Simulation summary

1. Ba2IrZnN (P4/mmm), +2% uniaxial strain along [110]: DFT-r2SCAN density of states within about 0.2 eV of the Fermi level 0.449 states/eV per atom, energy relative to the unstrained cell 1.148 meV/atom, uniaxial stress, positive in tension 0.717 GPa
2. LaAgSb (P-6m2): PET-MAD-S 1.6 (machine-learned potential) lowest optical phonon at the zone centre (negative if imaginary) 32.82 cm⁻¹